compound, system, theory, remark, average bond length around B [angstrom], length of the shortest bond to boron [angstrom], maximum B–ligand bond length [angstrom], B off-center displacement [angstrom], mean bond distance between the atom to be replaced and its first neighbours in the perfect host crystal [angstrom]
R3m-phase InGaZnO4 doped on the Zn site at B/(B + Zn) = 11.1 at.% (1.4×10²¹ B atoms/cm³), "layered crystal, Ga and Zn never sharing a layer, neutral dopant supercell, cell not relaxed after doping (undoped r2SCAN lattice), m site", r2SCAN, "not checked against measurements; the cell's shape limits the site symmetry; another form is close in energy, and other methods may prefer it", 1.546, 1.541, 1.558, 0.07, 1.987